We ran r²SCANh on W$_4$Zn$_4$Na$_2$SiO$_{16}$F$_6$ (P$\bar{1}$, No. 2) (remark: without LO-TO splitting) and found that its highest-frequency Γ mode without LO–TO splitting is 939 cm-1. We ran DFT (r2SCAN) on Zn$_5$Ba$_2$O$_7$ (Pmn2$_1$, No. 31) (remark: without LO-TO splitting) and found that its highest-frequency Γ mode without LO–TO splitting is 663 cm-1. We ran DFT (r2SCAN) on Ti6O9(BO3)N (P-6) (remark: without LO-TO splitting) and found that its highest-frequency Γ mode without LO–TO splitting is 1327 cm-1. When Li2AlBTe4 (I-4) is calculated with B3LYP (remark: without LO-TO splitting), the highest-frequency Γ mode without LO–TO splitting is 485 cm-1.